DFT results

## rhombohedral ZnMg8Ba3 (No. 160)
r2SCAN results
formation energy: 0.02 eV per atom

## orthorhombic NiTa2As (No. 38)
r2SCAN results
formation energy: -0.43 eV per atom

## Zr5NbMn6 (Immm)
r2SCAN results
formation energy: -0.02 eV per atom

## hedyphane (Ca2Pb3As3O12Cl)
r2SCAN results
formation energy: -1.92 eV per atom

## LaMgZn2Ga2 (P-3m1)
r2SCAN results
formation energy: -0.47 eV per atom

## Tl3Bi3US8 (R-3m)
r2SCAN+rVV10 results
formation energy: -0.74 eV per atom

## monoclinic Zn5Cu6Ge (No. 10)
r2SCAN results
formation energy: -0.05 eV per atom

## tetragonal Au3CuBa2Sb4 (No. 115)
r2SCAN+rVV10 results
formation energy: -0.62 eV per atom